Formula	Space group	Case	Method	Remark	Result
monoclinic Cu₂SiS₃	-	H interstitial (Hᵢ), in the growth that favours it most	r²SCAN with HSE06 band edges	-	formation energy at the VBM for charge state +1 0.92 eV; formation energy at the VBM for charge state -1 2.81 eV
Ti4Ge3Si	P21/m	dilute As solute	DFT-r2SCAN	it replaces Ge; with a chemical potential of 0.0 eV for the replaced atom	ΔH_sol (elemental solute reference) -0.15 eV